DD-PBE0 + transition-state theory with r2SCAN prefactors run on interstitial H in amorphous In-Ga-Sn-Zn oxide (In:Ga:Sn:Zn = 2:1:1:2), 145-atom supercell, sample 6 (remark: a learned potential made the glass; the activation energy is too high, to judge by measurements on In-Ga-Zn oxides) finished: activation energy of the defect's diffusivity at charge +1, 100 to 400 °C = 1.67 eV, Arrhenius pre-exponential of the diffusivity as log10(D_0 in cm²/s), q = +1, T = 100–400 °C = 0.1
HISS + transition-state theory with r2SCAN prefactors run on H interstitial in amorphous In-W-Zn-O (In:W:Zn = 3:1:2), 155-atom supercell, sample 2 (remark: a learned potential made the glass; the activation energy is too high, to judge by measurements on In-Ga-Zn oxides) finished: activation energy of the defect's diffusivity at charge +1, 100 to 400 °C = 1.10 eV, Arrhenius pre-exponential of the diffusivity as log10(D_0 in cm²/s), q = +1, T = 100–400 °C = -1.6
r2SCAN + transition-state theory run on interstitial H in amorphous In-Zn oxide (In:Zn = 1:2), 156-atom sample no. 7 (remark: a learned potential made the glass; the activation energy is too high, to judge by measurements; corrected for the glass's own relaxation) finished: activation energy of the defect's diffusivity at charge +1, 100 to 400 °C = 0.96 eV, Arrhenius pre-exponential of the diffusivity as log10(D_0 in cm²/s), q = +1, T = 100–400 °C = -1.8
DD-PBE0 + transition-state theory with r2SCAN prefactors run on hydrogen interstitial defect in a-In-Ti-O, In/Ti = 5/1, 155-atom supercell, sample 6 (remark: a learned potential made the glass; the activation energy is too high, to judge by measurements on In-Ga-Zn oxides) finished: activation energy of the defect's diffusivity at charge +1, 100 to 400 °C = 1.32 eV, Arrhenius pre-exponential of the diffusivity as log10(D_0 in cm²/s), q = +1, T = 100–400 °C = -0.9